* GeO2 (Fddd): r2SCAN shifted to the HSE06 gap onset of direct absorption at 1 per μm 6.01 eV, theoretical onset above band gap 0.66 eV, onset of direct absorption at 10 per μm 6.41 eV, direct absorption at 589 nm 0.00 per μm, efficiency of an ideal solar cell 0.5 μm thick by direct absorption 0.0 %
* AcMo(BO3)2 (R-3): r2SCAN+U field gradient Vzz (B) 2.75 ×10²¹ V/m², field gradient's asymmetry (B) 0.00, quadrupole coupling size (B) 2.70 MHz, highest NQR line (B) 1.35 MHz, field gradient Vzz (O) -6.14 ×10²¹ V/m², field gradient's asymmetry (O) 0.92
* Zr4Fe4Ge7 (I4/mmm): r²SCAN states at the Fermi level per eV per atom of its element (Zr 4d) 0.63, states at the Fermi level per eV per atom of its element (Fe 3d) 0.73, states at the Fermi level per eV per atom of its element (Ge 4s) 0.014, states at the Fermi level per eV per atom of its element (Ge 4p) 0.12
* Mn2TaGa (Fm-3m): r2SCAN with spin–orbit coupling spin magnetisation 1.02 T
* Y3P2Se (Immm): r²SCAN width of hyperbolic range 0.00 eV, mean interband ε2 from 800 to 2500 nm 0.80
* Mg2CoN2 (C2/m): r²SCAN mean Bader basin volume (Mg) 5.3 Å³, mean Bader basin volume (Co) 15.9 Å³, mean Bader basin volume (N) 16.2 Å³
* Pd8Si2P (C2/m): r²SCAN theoretical band gap 0.00 eV
* Cs2Cu(SeO4)2 (P-1): HSE06 sizes of the largest moments within atomic spheres (Cu) 0.75 μB